{"compound": "SrMgZnGa2", "space_group": "I-4m2", "method": "HSE06 hybrid DFT", "V/N [Å3/atom]": 22.5}
{"compound": "monoclinic Al5CoPt", "space_group": "Cm", "method": "EAM (force field)", "V/N [Å3/atom]": 15.1}
{"compound": "perovskite KZnF3", "space_group": "Pm-3m", "system": "+3% biaxial strain in the (001) plane, other dimensions held", "method": "r2SCAN meta-GGA", "mean nearest-neighbour (NN) spacing [Å]": 2.226, "distance from zinc to the closest atom in its first coordination shell [Å]": 2.025, "longest Zn bond length in the first coordination shell [Å]": 2.086}
{"compound": "rhombohedral Au3In2Sn", "space_group": "R32", "method": "DFT (PBEsol)", "lowest zone-center optical phonon frequency (negative if imaginary) [1/cm]": 32.37}
{"compound": "rhombohedral Cu3SSe3V", "space_group": "R3m", "method": "DFT (PBEsol)", "Debye temperature derived from elastic moduli [K]": 265.7}
{"compound": "tetragonal CaCu2Se4Si", "space_group": "I-42m", "system": "in the CaCu2SiS4 lattice", "method": "HSE06 hybrid DFT", "lowest zone-center optical phonon frequency (negative if imaginary) [1/cm]": -48.71}
{"compound": "tetragonal LaNb4Ru6Y", "space_group": "I4/mmm", "method": "DFT (PBEsol)", "v_L (polycrystal) [km/s]": 5.072, "transverse sound velocity v_t of the polycrystalline aggregate [km/s]": 2.506, "Debye temperature derived from elastic moduli [K]": 324.6}
{"compound": "hexagonal Be3N2", "method": "DFT (PBEsol)", "lowest zone-center optical phonon frequency (negative if imaginary) [1/cm]": 240.0, "mean electronic dielectric constant ε_∞": 4.856, "long-wavelength refractive index n_∞ averaged over polarisation directions": 2.204, "refractive index difference n_e − n_o": 0.210}
{"compound": "TaNi2Ag", "space_group": "P4/mmm", "system": "on the lattice of VNi2Ag", "method": "DFT (PBEsol)", "remark": "without LO-TO splitting", "highest phonon wavenumber at q = 0 (without LO–TO splitting) [1/cm]": 281}
{"compound": "tetragonal La5PdSn2", "space_group": "I4/mmm", "method": "PET-OMAD-S (machine-learned potential)", "Debye temperature derived from elastic moduli [K]": 165.8}
{"compound": "tetragonal MoPdV2", "space_group": "P4/nmm", "method": "r2SCAN meta-GGA", "formation enthalpy [eV atom⁻¹]": -0.18}
{"compound": "rhombohedral ordered Ga0.5Al0.5P", "space_group": "R3m", "system": "-0.75% isotropic strain within the (0001) plane", "method": "N12", "V/N [Å3/atom]": 19.6}